Computed values

## one N2 molecule on free-standing graphene with a divacancy, at the transition state for passing through
r²SCAN+rVV10 results
remark: bonds of the sheet break open; the gas bonds to the opening on its way, and may stay there; the molecule splits and forms again on the way; the molecule can also react with the sheet
pore expansion ⟨Δr$_{∥}$⟩ (mean in-plane displacement of the nearest atoms, positive away from the guest): 0.27 angstrom
maximum displacement d$_{max}$ of any atom in the sheet: 0.46 angstrom
distortion energy of the sheet: 1.27 eV
total spin moment M$_{s}$: 0.00 μ_B
max. antiparallel local moment (PAW sphere, absolute value): 0.44 μ_B
μ$_{max}$ (PAW sphere): 0.45 μ_B

## one H$_{2}$O molecule on a suspended pristine bilayer of hexagonal SiO$_{2}$, at the transition state for passing through
r²SCAN+rVV10 results
average in-plane outward relaxation of the nearest O atoms away from the guest: 0.01 angstrom
average in-plane outward relaxation of the nearest Si atoms away from the guest: 0.01 angstrom